Simulation summary

compound & theory & remark & lg(k$_{des}$/s⁻¹) at T = 200 °C & lg(k$_{des}$/s⁻¹) at T = 300 °C & lg(k$_{des}$/s⁻¹) at T = 400 °C \\
\hline
adsorbed CHCCHCO on Al/Ru-terminated RuAl(110) & detailed balance with unit sticking on RPBE//rev-vdW-DF2 & the same calculation in rev-vdW-DF2 missed its lab check on binding energies & -10.4 & -5.1 & -1.4 \\
Al(N(CH3)2)2(MeCp) adsorbed on Al-terminated D023-ZrAl3(110) & detailed balance with unit sticking on optB88-vdW//rev-vdW-DF2 & the same calculation in rev-vdW-DF2 missed its lab check on binding energies & -10.9 & -5.3 & -1.4 \\
NiCl$_{2}$ on Al-terminated NiAl(100) & detailed balance with unit sticking on r²SCAN+rVV10//rev-vdW-DF2 & the same calculation in rev-vdW-DF2 missed its lab check on binding energies & -39.3 & -29.5 & -22.6 \\
adsorbed SiF$_{4}$ on the silicon-terminated (210) surface of HfSi (indexed with b < c < a) & detailed balance with unit sticking on optB88-vdW//rev-vdW-DF2 & the same calculation in rev-vdW-DF2 missed its lab check on binding energies & 10.9 & 11.5 & 11.9 \\